DFT results

| crystal | case | functional | remark | result |
|---|---|---|---|---|
| m-HfO2 | Si_{Hf}–N_{i} center, charge +1, C1 symmetry, local vibrational mode: the highest of 4 | r²SCAN | its lab check passed, but had no case like this | harmonic frequency ω 1015 cm⁻¹; ν̃_harm (¹⁴N → ¹⁵N at the defect's N) 997 cm⁻¹; wavenumber ν̃ in the harmonic approximation (Si-30 replacing Si-28 on the defect's Si site) 1014 cm⁻¹; harmonic wavenumber after ¹⁶O → ¹⁸O isotopic substitution of one oxygen atom 1.42 Å from the defect's nitrogen 999 cm⁻¹ |
| In-Ga-Zn oxide (amorphous, 1:3:2 metal atomic ratio) | O atom (bonded to 1 Ga and 3 Zn; 3.24 Å from the defect) at an O vacancy (charge +2; the missing O was bonded to 1 Ga and 2 Zn; nearest metals Zn at 2.4 Å, Zn at 2.6 Å, Ga at 2.8 Å, Ga at 3.4 Å and Ga at 3.4 Å) | HSE06 on r2SCAN geometries | such values missed their lab check; a learned potential made the glass | ¹⁷O quadrupole coupling C_Q (eQV_zz/h) 2.15 MHz |
| amorphous Ta2O5 with 4.7 OH/nm² | reaction O-H* + HfCl4 → O-HfCl3* + HCl at a full inhibitor layer of butanethiol (bound by BuSH + OH* → C4H9S* + H2O; 3.1 per nm²), less one molecule per cell,, slab cell with a surface area of 1.27 nm² | optB88-vdW//r2SCAN+rVV10 | not checked against measurements; one patch of a glass that a learned potential made; the slab has a lower form | E(adsorbed products) − E(separated reactants) -1.12 eV |
| Σ5 (210) symmetric tilt grain boundary about the [001] axis in L12 Al3Sc, with Ti substituting for Al | 2.68 solutes per nm² of boundary | r2SCAN + Landauer transport | this method missed its lab check on pure metals' clean boundaries; what a magnetic solute adds depends strongly on the functional; the functionals differ on the solute's moment; may not be converged | solute-induced increase in specific grain boundary resistance 0.78 fΩ m²; specific resistance 2.31 fΩ m²; mean electron reflectance 57.1 %; Landauer–Büttiker conductance per unit area 0.2470 ×10¹⁵ S/m² |
| single Ir adatom on a free-standing pristine 1T-TiS2 monolayer | - | HSE06+rVV10 on r2SCAN+rVV10 geometries | not checked against measurements | activation energy for penetration of the sheet from the site where it lands 1.26 eV; permeation barrier across the sheet, referenced to the lowest-energy site 1.41 eV |
| amorphous InGaZnO4 | Zn atom (bonded to 4 O at 1.90 to 2.02 Å), defect-free quenched configuration #6 | r²SCAN | such values missed their lab check; a learned potential made the glass | C_Q (e²qQ/h) of ⁶⁷Zn 25.5 MHz; asymmetry parameter η of the electric field gradient tensor 0.31 |
| one Na atom on free-standing monolayer h-BN with a four-atom hole (one N and its three neighbours) whose 6 rim atoms each carry one H | - | RPBE on r2SCAN+rVV10 geometries | not checked against measurements | activation energy for penetration of the sheet from the site where it lands 1.26 eV |
| uncovered (0001) face of ruthenium | surface Ru atom (bonded to 9 Ru, and to Si of the adsorbate; level with the adsorbate-free surface's top heavy atom; one of 2 alike) beside intact adsorbed SiCl2, adsorption density 0.99 nm⁻² | r2SCAN on r2SCAN+rVV10 geometries | at best metastable, as a reacted form is lower | atoms-in-molecules (AIM) charge on Ru in the ground state -0.28 e; Bader charge on Ru in the core-hole state, including the charge of the hole -0.55 e |